Computed values

Task: estimate the HSE result for hydrogen on the oxygen site (H_O) (site 1 of 2) in Bi₂CdO₆Pb (R3) (1-in-24 replacement).
Answer: avg. dopant–NN distance (4 neighbors) 2.421 Å

Q: What does GGA-PBEsol give for Sb substituting for Te in NaInSeTe (Cc) (1 in 8)?
A: The avg. dopant–NN distance (4 neighbors) is 3.012 Å and the volume change per atom is -3.635 %.